Co3Pd [P63/mmc], (10-10) surface, 8.9 Å film by HSE06 hybrid DFT (remark: doubtful: the result may owe much to the strain of another method's geometry) => work function 4.2 eV
triclinic AuCu3Ni2Pt6Co4 [No. 1] by DFT (PBEsol) => net magnetic moment 0.6 μB per atom
monoclinic Zn7CdSeTe7 [No. 6], neutral interstitial H atom, 32 atoms/cell by r2SCAN meta-GGA => largest shift of a host atom 0.445 Å
tetragonal BiBaLi [No. 129] by DFT (PBEsol) => elastic constant C44 15.65 GPa, Poisson's ratio (Hill average) 0.236, longitudinal speed of sound in a polycrystal 2.980 km/s, transverse speed of sound in a polycrystal 1.751 km/s, elastic Debye temperature 183.0 K
rhombohedral Zr6BI12 [No. 148], substitutional Hf impurity at the Zr site, 1/12 substitution by r2SCAN meta-GGA => lattice constant a 14.83 Å, lattice constant c 10.25 Å, mean distance from the doped site to its nearest neighbour 2.286 Å, change in volume per atom -0.034 %
cubic Nb9Ta7 [No. 221], neutral vacant Nb site (next to 1 Nb and 7 Ta), 32 atoms/cell by r2SCAN+SOC => density of states within about 0.4 eV of the Fermi level 1.252 states/eV per atom
(11-20) rhombohedral cadmium metastannate surface [No. 161], d_slab = 11.1 Å by HSE06 hybrid DFT => surface energy 1.2 J/m²
WVNbTa, thin (110)-oriented layer, film thickness ~11 Å by SCAN+rVV10 => calculated band gap 0.0 eV
MgCu2O3 [Pmmn], N substituting for O (5-fold site), 8.33% N by DFT (PBEsol) => density of states within about 0.4 eV of the Fermi level 0.336 states/eV per atom
Ga6Se5S, 2D sheet by EV93 (remark: doubtful) => electron affinity 3.2 eV
YbKS2, thin (11-20)-oriented layer, thickness ≈ 8 Å, Rb substituted for the outermost K by DFT (PBEsol) (remark: 4f levels left out) => density of states within about 0.2 eV of the Fermi level 3.119 states/eV per atom
orthorhombic Ti2LaSrO6 [No. 31], substitutional H impurity at the O site (site 3 of 4), 1/24 substitution by HSE06 hybrid DFT => density of states within about 0.4 eV of the Fermi level 0.256 states/eV per atom
tetragonal TaZr2Ge2 [No. 127] by DFT (PBEsol) => density of states within about 0.2 eV of the Fermi level 0.435 states/eV per atom
L21 SnPd2Y by mBEEF => density of states within about 0.2 eV of the Fermi level 0.467 states/eV per atom, mean Fermi velocity 5.571 10⁵ m/s
(100) orthorhombic NbCaO3 surface [No. 62], d_slab = 8.5 Å by DFT (PBEsol) => work function 3.0 eV
orthorhombic Al3Ga3P2As4 [No. 25] by DFT-LDA (remark: doubtful: it includes the strain energy of another functional's geometry) => formation energy -0.4 eV per atom
InAuNiSn [P3m1], neutral Ni vacancy (next to 2 Au and 6 Sn), 36-atom cell, from the pure elements by HSE06 hybrid DFT (remark: doubtful: it includes the strain energy of another functional's geometry) => formation energy 1.1 eV
orthorhombic PdRh2La2 [No. 71] by DFT (PBEsol) => bulk modulus 109 GPa
KNa2Au3As2 [R-3m], neutral As vacancy, 32-atom cell by r2SCAN meta-GGA (remark: doubtful) => net spin moment of the cell 0.306 μB, largest spin moment on one atom 0.010 μB
(001) cubic strontium hexafluorogermanate surface [No. 225], d_slab = 12.6 Å by HSE06 hybrid DFT => mean distance to the nearest neighbour 1.867 Å, distance between the film's outermost nuclei 11.98 Å, shortest distance between two atoms 1.736 Å
hexagonal W2Se3Te [No. 187] by GW (G0W0 from r2SCAN) => calculated widest gap near the Fermi level 1.260 eV, calculated gap between filled and empty levels 1.260 eV
(010) monoclinic Ni3TlO6 surface [No. 12], d_slab = 16.9 Å by DFT (PBEsol) => density of states within about 0.2 eV of the Fermi level 0.504 states/eV per atom, spin polarisation near the Fermi level -30.43 %, largest spin moment on one atom 0.570 μB
monoclinic MoWS4 [No. 7] by HSEsol => calculated smallest direct gap 2.138 eV, hole mass (harmonic mean over directions) 0.686 m_e [experiment: Mo0.5W0.5S2 (alloy, P63/mmc): smallest direct gap 1.86 eV (300 K, A exciton transition energy, exciton binding not added)]
orthorhombic ErSeI [No. 59] by rVV10 (remark: not the ground state) => spin polarisation near the Fermi level -82.28 %, largest spin moment on one atom 2.765 μB